Task: estimate the HSE06 ΔSCF on r²SCAN geometries result for a vacancy of Te next to a vacancy of Te in zinc-blende CdTe (space group F-43m) (charge +2, atom: Te with 4 Cd at 2.78 to 2.92 Å, 4.6 Å from the defect) (remark: such values missed their lab check, which had only other elements).
Answer: E_B(Te 3d) − E_B(Te 3d, perfect crystal) 0.78 eV